AuGaSe2 in R-3m, #166
functional: DFT-PBEsol
minimum optical phonon frequency ω_min at the Γ point (imaginary modes negative): 50.35 1/cm

Au6Al in R-3
functional: SevenNet-l3i5 (machine-learned potential)
minimum optical phonon frequency ω_min at the Γ point (imaginary modes negative): -36.95 1/cm

In3PtAu2 in P4/mmm, #123
functional: DFT (LDA)
minimum optical phonon frequency ω_min at the Γ point (imaginary modes negative): 44.86 1/cm

Ge3Si3N8 in R3, #146
functional: PET-OMat-S (machine-learned potential)
minimum optical phonon frequency ω_min at the Γ point (imaginary modes negative): 168.9 1/cm